Computed values

[r²SCAN ΔSCF on r²SCAN+rVV10 geometries] α-Al2O3 (0001) (hydroxylated, bridging OH: 15.3 nm⁻²), C atom (in a molecule with no bond to the surface; bonded to 3 H and Si; one of 6 alike) of intact adsorbed SiMe3(NHSiMe3), θ = 0.73 nm⁻² (remark: its lab check passed, but had no case like this): core-level C 1s binding energy (from the vacuum level of the adsorbate-free surface, calibrated to one measured line) = 288.45 eV
[HSE06 ΔSCF on r²SCAN+rVV10 geometries] NH2- and NH-covered beta-phase Si3N4(0001) (6.0 and 6.0 per nm², respectively), C atom (in a molecule with no bond to the surface; bonded to 3 H and N; one of 4 alike) of intact adsorbed Zr(NEtMe)4, θ = 0.67 nm⁻² (remark: its lab check passed, but had no case like this): core-level C 1s binding energy (from the vacuum level of the adsorbate-free surface, calibrated to one measured line) = 289.69 eV